Simulation summary

According to r2SCAN+SOC, BaSrCuO2Se in I4/mmm (+0.5% biaxial strain in the (001) plane) has a calculated band gap Eg of 0.00 eV.

According to r²SCAN, InAl3P4 in Pmm2, No. 25 has a calculated band gap Eg of 1.82 eV.